First-principles data

formula & space group & case & experiment & method & remark & result \\
\hline
YScB2O6 & R-3 & +3% biaxial strain in the (0001) plane, other dimensions held & - & HSE03 & - & computed band gap 5.9 eV \\
tetragonal PbO & - & (001) biaxial strain, ε = +2.25% & - & vdW-DF-cx & doubtful & hole mass (harmonic mean over directions) 2.670 m_e \\
Fe$_3$PtCo$_2$ & P4/mmm & - & - & PET-OMat-S (machine-learned potential) & - & lowest optical phonon at the zone centre (negative if imaginary) 79.40 cm⁻¹ \\
TiWN$_2$ & P4/mmm & - & - & DFT-PBE & doubtful & mean Fermi velocity 6.431 10⁵ m/s \\
cubic ZrO2 & Fm-3m & - & Young's modulus 210 GPa (cubic), C11 410 GPa (cubic, single crystal, Y2O3-stabilised, 4-20 wt% Y2O3), C12 110 GPa (cubic, single crystal, Y2O3-stabilised, 4-20 wt% Y2O3), C44 60 GPa (cubic, single crystal); ZrO2 (monoclinic, P21/c): shear modulus 96.5 GPa & vdW-DF-cx & - & shear modulus (Hill average) 112.0 GPa; Young's modulus (Hill average) 293.3 GPa; elastic constant C11 547.2 GPa; elastic constant C12 110.3 GPa; elastic constant C44 69.15 GPa \\
LaPt$_5$ & P6/mmm & uniaxial strain ∥ [1$\bar{1}$00]: +1.6%, transverse dimensions constant & - & DFT-r2SCAN & - & energy relative to the unstrained cell 4.063 meV/atom; uniaxial stress, positive in tension 4.141 GPa \\
MgZn2Se3 & P3m1 & - & - & MACE-MPA-0 (machine-learned potential) & - & shear modulus (Hill average) 22.12 GPa; Young's modulus (Hill average) 58.19 GPa; elastic constant C11 88.95 GPa; elastic constant C12 37.63 GPa; elastic constant C13 30.69 GPa; elastic constant C33 96.23 GPa \\
Ga$_3$AlN$_4$ & Cm & Cm site ordering, fraction of unlike pairs = 29% & - & revPBE & doubtful: it includes the strain energy of another functional's geometry & energy relative to the Cm order with 33% unlike pairs -0.952 meV/atom \\